{"compound": "MnCu", "space_group": "P4/mmm, tetragonal", "method": "PBEsol", "remark": "doubtful: it relaxed to a cell whose proportions differ from the given one's by over 8%", "density of states within about 0.4 eV of the Fermi level [states/eV per atom]": 0.729, "highest zone-centre vibration of the computed cell [cm⁻¹]": 274.2, "largest spin moment on one atom [μB]": 2.911}
{"compound": "Sc5TiIn2N2", "space_group": "I4/mmm, tetragonal", "method": "PBEsol", "density of states within about 0.4 eV of the Fermi level [states/eV per atom]": 0.523, "energy of mixing from Ti3InN and Sc3InN in the Pm-3m structure [meV/atom]": 17.82}
{"compound": "ordered Hf0.5Zr0.5Ag5", "space_group": "I4/mmm, tetragonal", "method": "r2SCAN+rVV10", "density of states within about 0.4 eV of the Fermi level [states/eV per atom]": 0.490, "energy of mixing from ZrAg5 and HfAg5 in the P4/mmm structure [meV/atom]": 1.185}
{"compound": "Co4Ni4As3P", "space_group": "I4mm", "method": "r2SCAN+rVV10", "remark": "doubtful: the average over energy may be far from the value at the Fermi level itself, and can even change the other way", "density of states within about 0.4 eV of the Fermi level [states/eV per atom]": 0.442}
{"compound": "YRu2GeP", "space_group": "I4mm, tetragonal", "method": "r2SCAN", "density of states within about 0.4 eV of the Fermi level [states/eV per atom]": 0.354}
{"compound": "PbSi2Ge3", "space_group": "P3m1, trigonal", "method": "LDA", "density of states within about 0.4 eV of the Fermi level [states/eV per atom]": 0.164}
{"compound": "NiZnAs", "space_group": "F-43m, cubic", "method": "HSEsol", "density of states within about 0.4 eV of the Fermi level [states/eV per atom]": 0.320}
{"compound": "MgY2Al", "space_group": "Immm, orthorhombic", "method": "r2SCAN", "density of states within about 0.4 eV of the Fermi level [states/eV per atom]": 0.566}
{"compound": "Sr3MgO", "space_group": "Pm-3m, cubic", "method": "LDA", "density of states within about 0.4 eV of the Fermi level [states/eV per atom]": 0.727, "highest zone-centre vibration of the computed cell [cm⁻¹]": 204.4}
{"compound": "Y2ScN2", "space_group": "Cm, monoclinic", "method": "PBEsol", "density of states within about 0.4 eV of the Fermi level [states/eV per atom]": 0.444, "shear modulus (Hill average) [GPa]": 57.91, "Young's modulus (Hill average) [GPa]": 147.3, "highest zone-centre vibration of the computed cell [cm⁻¹]": 530.6, "energy of mixing from Sc3N2 and Y3N2 in the P-3m1 structure [meV/atom]": 54.48, "Poisson's ratio (Hill average)": 0.272}
{"compound": "Ti2TaAlC2", "space_group": "P63mc", "method": "PBEsol", "density of states within about 0.4 eV of the Fermi level [states/eV per atom]": 0.326, "shear modulus (Hill average) [GPa]": 144.5, "Young's modulus (Hill average) [GPa]": 344.9, "elastic constant C11 [GPa]": 385.7, "elastic constant C12 [GPa]": 82.20, "elastic constant C13 [GPa]": 106.1}
{"compound": "CoSn2", "space_group": "Fm-3m, cubic", "method": "LDA", "density of states within about 0.4 eV of the Fermi level [states/eV per atom]": 0.632}
{"compound": "Lu2SbTe", "space_group": "C2/m, monoclinic", "method": "GAM", "density of states within about 0.4 eV of the Fermi level [states/eV per atom]": 0.385}
{"compound": "Ti6InGaN2", "space_group": "Fm-3m, cubic", "method": "HSE06", "density of states within about 0.4 eV of the Fermi level [states/eV per atom]": 0.783, "highest zone-centre vibration of the computed cell [cm⁻¹]": 615.5}
{"compound": "Ba3Sc2ZrSO8", "space_group": "C2/m, monoclinic", "method": "PBEsol", "density of states within about 0.4 eV of the Fermi level [states/eV per atom]": 0.539, "shear modulus (Hill average) [GPa]": 58.76, "Young's modulus (Hill average) [GPa]": 152.0, "highest zone-centre vibration of the computed cell [cm⁻¹]": 729.3, "Poisson's ratio (Hill average)": 0.294, "longitudinal speed of sound in a polycrystal [km/s]": 6.082}
{"compound": "HfRu2TiO8", "space_group": "Cmmm, orthorhombic", "method": "PBEsol", "density of states within about 0.4 eV of the Fermi level [states/eV per atom]": 0.572, "shear modulus (Hill average) [GPa]": 87.96, "Young's modulus (Hill average) [GPa]": 235.3, "Poisson's ratio (Hill average)": 0.337, "longitudinal speed of sound in a polycrystal [km/s]": 7.129, "transverse speed of sound in a polycrystal [km/s]": 3.531}
{"compound": "MgCuCd2Se4", "space_group": "I-42m", "method": "r2SCAN", "density of states within about 0.4 eV of the Fermi level [states/eV per atom]": 0.612, "highest zone-centre vibration of the computed cell [cm⁻¹]": 275.8}
{"compound": "Zn4Hf4BiSb3", "space_group": "I4mm, tetragonal", "method": "r2SCAN", "density of states within about 0.4 eV of the Fermi level [states/eV per atom]": 0.363, "highest zone-centre vibration of the computed cell [cm⁻¹]": 185.9, "energy of mixing from ZnHfBi and ZnHfSb in the P4/nmm structure [meV/atom]": 4.408}
{"compound": "Mg3Pd6Ag2Au", "space_group": "C2/m, monoclinic", "system": "+0.8% biaxial strain in the (001) plane", "method": "r2SCAN+rVV10", "density of states within about 0.4 eV of the Fermi level [states/eV per atom]": 0.342}
{"compound": "BaSrGa2Si2", "space_group": "Pmm2, orthorhombic", "method": "HSE06", "density of states within about 0.4 eV of the Fermi level [states/eV per atom]": 0.339, "energy of mixing from SrGaSi and BaGaSi in the P-6m2 structure [meV/atom]": 7.793}
{"compound": "TiPd3", "space_group": "I4/mmm, tetragonal", "method": "OFR2", "density of states within about 0.4 eV of the Fermi level [states/eV per atom]": 0.620}
{"compound": "Ca3LaAl8", "space_group": "P3m1, trigonal", "method": "r2SCAN", "density of states within about 0.4 eV of the Fermi level [states/eV per atom]": 0.484}
{"compound": "Ba2SrCa7Zn2", "space_group": "I4mm", "method": "BEEF-vdW", "density of states within about 0.4 eV of the Fermi level [states/eV per atom]": 1.220}
{"compound": "Mg3Zr2TiPd6", "space_group": "Immm", "method": "HSE06", "density of states within about 0.4 eV of the Fermi level [states/eV per atom]": 0.553, "energy of mixing from MgZrPd2 and MgTiPd2 in the Fm-3m structure [meV/atom]": 1.933}